{"formula": "(2×1) Si(100) with one bromine atom chemisorbed on each atom of the surface dimers", "case": "etch step (*Si)2(*SiBr)SiBr + HF(g) → (*Si)2(*SiBr)SiF + HBr(g) (HF replacing Br), 1.18 nm² supercell", "xc": "transition-state theory on HSE06-D3(BJ)//r2SCAN+rVV10 with a CCSD(T) cluster correction", "remark": "r2SCAN+rVV10 missed its lab check on barriers", "log base 10 of the number of barrier crossings per second per open site from the gas at 25 °C and 1 Torr": -17.7, "log base 10 of the number of barrier crossings per second per open site from the gas at 250 °C and 1 Torr": -8.8, "log base 10 of the number of barrier crossings per second per open site from the gas at 600 °C and 1 Torr": -4.0}
{"formula": "α-cristobalite SiO₂(101) terminated by 4.9 non-geminal single silanol groups per nm²", "case": "reaction W(CO)6 → W(CO)5* + CO (neutral ligand's displacement), surface cell area 1.63 nm²", "xc": "transition-state theory on ωB97M-V//r2SCAN+rVV10", "remark": "not checked against measurements", "decadic logarithm of the rate per available site in 1/s, from the gas phase over the barrier, at 1 Torr and 100 °C": -13.1, "decadic logarithm of the rate per available site in 1/s, from the gas phase over the barrier, at 1 Torr and 200 °C": -10.2, "decadic logarithm of the rate per available site in 1/s, from the gas phase over the barrier, at 1 Torr and 300 °C": -8.2, "decadic logarithm of the rate per available site in 1/s, from the gas phase over the barrier, at 1 Torr and 400 °C": -6.8, "log k (base 10, s⁻¹) referenced to the adsorbed state, T = 100 °C": -7.9, "log k (base 10, s⁻¹) referenced to the adsorbed state, T = 200 °C": -3.5}